DFT results

Within B3LYP-D4/C-PCM with no outer waters, [Ti(C6H5O3)(OH)(H2O)3]²⁺ in aqueous solution (distorted octahedral, singlet, ligand bound by 1 carbonyl O and 1 phenolic O; ligand, in any protonation state: maltolate) is found to have a highest harmonic vibrational frequency of 3801 cm^-1.
Within B3LYP-D4/C-PCM with no outer waters, [Zn(C2H8N2)3]²⁺ in aqueous solution (octahedral, singlet, ligand bound by 6 amine N; ligand, in any protonation state: ethylenediamine) is found to have a highest harmonic vibrational frequency of 3564 cm^-1.